rev-vdW-DF2//r2SCAN+rVV10 predicts that the reaction Al(CH3)2* + F* + Al(CH3)3(g) → Al(CH3)3* + AlF(CH3)2(g) at a top Al atom (originally bonded to 3 O and 3 F) on fluorinated α-Al$_2$O$_3$(0001) with 15.3×10¹⁴ F/cm² (lateral cell area of 1.37 nm²) (remark: not checked against measurements) has a reaction energy of the ligand's uptake of 1.11 eV.
r2SCAN+rVV10 gives the reaction Hf* + F* + CH3OH(g) → Hf(OCH3)* + HF(g) at a top Hf atom (originally bonded to already come out onto the surface, 6.3 Å from its site, and has 6 F) on fluorinated monoclinic HfO2(-111), with 18.3 F per nm² (in a rebuilt form of the surface, 1.31 nm² cell) (remark: not checked against measurements; includes a rearrangement of the surface; the surface has many rebuilt forms, and lower ones may exist; the surface is metastable, as it has a lower form) a reaction energy of the ligand's uptake of 0.01 eV.